First-principles data

As3Rh6SbSr (P-6m2) was studied in r2SCAN meta-GGA, where its mean Bader basin volume (Sr) equals 16.2 Å³, its mean Bader basin volume (Rh) equals 16.8 Å³, its mean Bader basin volume (Sb) equals 15.3 Å³ and its mean Bader basin volume (As) equals 16.6 Å³. Within r2SCAN meta-GGA, Heusler AlAu2Mn is found to have a mean Bader basin volume (Au) of 23.0 Å³, a mean Bader basin volume (Mn) of 10.9 Å³ and a mean Bader basin volume (Al) of 7.6 Å³. Within r2SCAN meta-GGA, BaSrAu2 (P4/mmm) is found to have a mean Bader basin volume (Ba) of 27.2 Å³, a mean Bader basin volume (Sr) of 19.6 Å³ and a mean Bader basin volume (Au) of 35.8 Å³. Within r2SCAN meta-GGA, Ag8La3Zn3 (C2/m) is found to have a mean Bader basin volume (La) of 23.0 Å³, a mean Bader basin volume (Ag) of 22.0 Å³ and a mean Bader basin volume (Zn) of 17.2 Å³. Within r2SCAN+U, MnO7Rb2V2 (P42/mnm) is found to have a mean Bader basin volume (Rb) of 26.2 Å³, a mean Bader basin volume (Mn) of 12.8 Å³, a mean Bader basin volume (V) of 7.8 Å³ and a mean Bader basin volume (O) of 18.8 Å³. Within r2SCAN+rVV10, C4H14CuK2N6O8 (P21/c) is found to have a mean Bader basin volume (K) of 19.3 Å³, a mean Bader basin volume (Cu) of 11.6 Å³, a mean Bader basin volume (C) of 4.0 Å³, a mean Bader basin volume (O) of 18.0 Å³, a mean Bader basin volume (N) of 13.9 Å³ and a mean Bader basin volume (H) of 2.6 Å³. KSe4SnY (P21) was studied in r2SCAN+rVV10, where its mean Bader basin volume (K) equals 22.4 Å³, its mean Bader basin volume (Y) equals 15.8 Å³, its mean Bader basin volume (Sn) equals 19.4 Å³ and its mean Bader basin volume (Se) equals 37.5 Å³. CNi4Sr (P6/mmm) was studied in r2SCAN meta-GGA, where its mean Bader basin volume (Sr) equals 15.8 Å³, its mean Bader basin volume (Ni) equals 12.9 Å³ and its mean Bader basin volume (C) equals 8.6 Å³. Within r2SCAN+rVV10, Cl6CsHoMg (P312) is found to have a mean Bader basin volume (Cs) of 39.0 Å³, a mean Bader basin volume (Ho) of 14.6 Å³, a mean Bader basin volume (Mg) of 5.5 Å³ and a mean Bader basin volume (Cl) of 34.0 Å³. Within r2SCAN meta-GGA, CaMgSr2 (P4mm) is found to have a mean Bader basin volume (Sr) of 38.7 Å³, a mean Bader basin volume (Ca) of 35.8 Å³ and a mean Bader basin volume (Mg) of 61.3 Å³. Within r2SCAN meta-GGA, B6NbTi2 (P6/mmm) is found to have a mean Bader basin volume (Ti) of 8.4 Å³, a mean Bader basin volume (Nb) of 11.3 Å³ and a mean Bader basin volume (B) of 8.5 Å³. Within r2SCAN meta-GGA, AgInGa (Pmmm) is found to have a mean Bader basin volume (Ag) of 19.1 Å³, a mean Bader basin volume (In) of 23.2 Å³ and a mean Bader basin volume (Ga) of 19.8 Å³. Within r2SCAN meta-GGA, AlSb3Ti2 (P-4m2) is found to have a mean Bader basin volume (Ti) of 11.8 Å³, a mean Bader basin volume (Al) of 12.9 Å³ and a mean Bader basin volume (Sb) of 28.5 Å³. LiNa3S6Th2 (C2/m) was studied in r2SCAN meta-GGA, where its mean Bader basin volume (Na) equals 9.6 Å³, its mean Bader basin volume (Li) equals 4.4 Å³, its mean Bader basin volume (Th) equals 20.6 Å³ and its mean Bader basin volume (S) equals 35.2 Å³. Within r2SCAN meta-GGA, Pd5RhTi6 (Immm) is found to have a mean Bader basin volume (Ti) of 10.6 Å³, a mean Bader basin volume (Rh) of 20.5 Å³ and a mean Bader basin volume (Pd) of 19.9 Å³. copper germanium sulfide (Fdd2) was studied in r2SCAN meta-GGA, where its mean Bader basin volume (Cu) equals 13.5 Å³, its mean Bader basin volume (Ge) equals 13.7 Å³ and its mean Bader basin volume (S) equals 23.0 Å³. CoLa3Sr (Cmmm) was studied in r2SCAN meta-GGA, where its mean Bader basin volume (Sr) equals 31.2 Å³, its mean Bader basin volume (La) equals 41.5 Å³ and its mean Bader basin volume (Co) equals 28.1 Å³. Within r2SCAN+U, Np2O9PbRb3 (P-3m1) is found to have a mean Bader basin volume (Rb) of 22.2 Å³, a mean Bader basin volume (Pb) of 16.6 Å³, a mean Bader basin volume (Np) of 14.1 Å³ and a mean Bader basin volume (O) of 14.4 Å³. Within r2SCAN+U, B6MnO12Ra2 (R-3) is found to have a mean Bader basin volume (Ra) of 27.2 Å³, a mean Bader basin volume (Mn) of 10.3 Å³, a mean Bader basin volume (B) of 1.6 Å³ and a mean Bader basin volume (O) of 15.3 Å³. Within r2SCAN meta-GGA, La2PtGe3 (Fmmm) is found to have a mean Bader basin volume (La) of 22.6 Å³, a mean Bader basin volume (Pt) of 26.9 Å³ and a mean Bader basin volume (Ge) of 22.5 Å³. Within r2SCAN+rVV10, CrTi3S8 (R-3m) is found to have a mean Bader basin volume (Cr) of 9.2 Å³, a mean Bader basin volume (Ti) of 8.6 Å³ and a mean Bader basin volume (S) of 24.7 Å³. La2MgNSn (P4/mmm) was studied in r2SCAN meta-GGA, where its mean Bader basin volume (La) equals 23.3 Å³, its mean Bader basin volume (Mg) equals 8.8 Å³, its mean Bader basin volume (Sn) equals 45.5 Å³ and its mean Bader basin volume (N) equals 18.3 Å³. Within r2SCAN meta-GGA, CoNi2 (C2/m) is found to have a mean Bader basin volume (Co) of 10.4 Å³ and a mean Bader basin volume (Ni) of 10.7 Å³. Within r2SCAN meta-GGA, Ru2Zn2P (P4/mbm) is found to have a mean Bader basin volume (Ru) of 16.2 Å³, a mean Bader basin volume (Zn) of 12.4 Å³ and a mean Bader basin volume (P) of 14.8 Å³.